Computed values

Within rev-vdW-DF2, a 5-layer stack of WS2 in AbA CaC AbA BcB CaC stacking (sites lettered from the bottom, anions in capitals) (remark: not checked against measurements) is found to have an average electrostatic potential at the atoms of layer 2 relative to those of layer 1 (layers numbered from the bottom) of 68.5 mV, an average electrostatic potential at the atoms of layer 3 relative to those of layer 2 (layers numbered from the bottom) of -60.6 mV, an average electrostatic potential at the atoms of layer 4 relative to those of layer 3 (layers numbered from the bottom) of -61.2 mV and an average electrostatic potential at the atoms of layer 5 relative to those of layer 4 (layers numbered from the bottom) of -68.9 mV.
Within rev-vdW-DF2, a 4-layer stack of InSe in AbbA CaaC AccA CbbC stacking (sites lettered from the bottom, anions in capitals) (remark: not checked against measurements) is found to have an average electrostatic potential at the atoms of layer 2 relative to those of layer 1 (layers numbered from the bottom) of 28.9 mV, an average electrostatic potential at the atoms of layer 3 relative to those of layer 2 (layers numbered from the bottom) of 0.0 mV and an average electrostatic potential at the atoms of layer 4 relative to those of layer 3 (layers numbered from the bottom) of -28.9 mV.
Within rev-vdW-DF2, multilayer WSe2 (layers: 5, stacking: AbA CaC AcA CbC BcB) (sites lettered from the bottom, anions in capitals) (remark: not checked against measurements) is found to have an average electrostatic potential at the atoms of layer 2 relative to those of layer 1 (layers numbered from the bottom) of 61.1 mV, an average electrostatic potential at the atoms of layer 3 relative to those of layer 2 (layers numbered from the bottom) of 0.1 mV, an average electrostatic potential at the atoms of layer 4 relative to those of layer 3 (layers numbered from the bottom) of -51.7 mV and an average electrostatic potential at the atoms of layer 5 relative to those of layer 4 (layers numbered from the bottom) of -10.8 mV.
a 4-layer stack of BN in Ab Bc Ca Ac stacking (sites lettered from the bottom, anions in capitals) was studied in rev-vdW-DF2 with spin-orbit coupling (remark: not checked against measurements), where its average electrostatic potential at the atoms of layer 2 relative to those of layer 1 (layers numbered from the bottom) equals 162.7 mV, its average electrostatic potential at the atoms of layer 3 relative to those of layer 2 (layers numbered from the bottom) equals 139.2 mV and its average electrostatic potential at the atoms of layer 4 relative to those of layer 3 (layers numbered from the bottom) equals -24.0 mV.